Computed values

When WMoN2 (P-3m1) (+2% biaxial strain in the (0001) plane, other dimensions held) is calculated with WC, the average DOS within approximately ±0.2 eV of the Fermi level is 0.447 states/eV per atom and the average vF is 7.143 10⁵ m/s.
When tetragonal NbMoN2 (#123) is calculated with DFT-PBE, the average DOS within approximately ±0.2 eV of the Fermi level is 0.627 states/eV per atom and the average vF is 5.303 10⁵ m/s.
We ran DFT-PBEsol on monoclinic CuNi3Sn2Bi (#8) and found that its average DOS within approximately ±0.2 eV of the Fermi level is 0.511 states/eV per atom.
When monoclinic AgCrZrTe4 (#10) is calculated with DFT-PBE (remark: doubtful), the average DOS within approximately ±0.2 eV of the Fermi level is 0.188 states/eV per atom and the spin polarization near the Fermi level is 21.51 %.